First-principles data

With DFT (PBE), we obtain for a neutral selenium-site vacancy (next to 3 Mo) in hexagonal NbMoSe4 in P-6m2 (24 atoms per supercell) a N(E) within ~0.4 eV of EF of 0.497 states/eV per atom.

With DFT (PBE), we obtain for tantalum-site tungsten in trigonal TaNbN in P3m1 (1 out of 9) a N(E) within ~0.4 eV of EF of 0.431 states/eV per atom.

With PW91, we obtain for tantalum-site niobium in hexagonal TaB2 (12.5% Nb doping) a N(E) within ~0.4 eV of EF of 0.315 states/eV per atom.

Calculations on a neutral Si-on-C antisite in Si2CGe in P3m1 (36-atom cell) with r2SCAN+rVV10 yield a N(E) within ~0.4 eV of EF of 0.180 states/eV per atom.

With PW91, we obtain for monoclinic In3Ga2Te3Se2 in C2/m a N(E) within ~0.4 eV of EF of 0.416 states/eV per atom.

With GFN1-xTB (tight binding), we obtain for silicon-site gallium (next to 3 C and 1 Ge) in trigonal Si3CGe2 in P3m1 (with 8.33% gallium and +2.25% equibiaxial strain parallel to (0001) in the ordered crystal's frame) a N(E) within ~0.4 eV of EF of 0.161 states/eV per atom.

Calculations on Sn substituting for Si in PdSi in P213 (1 in 16) with DFT (PBEsol) yield a N(E) within ~0.4 eV of EF of 0.381 states/eV per atom.

With vdW-DF, we obtain for a neutral hafnium-site vacancy (3-fold site) in trigonal Hf2SSeTe2 in P3m1 (24 atoms per supercell) a N(E) within ~0.4 eV of EF of 0.216 states/eV per atom.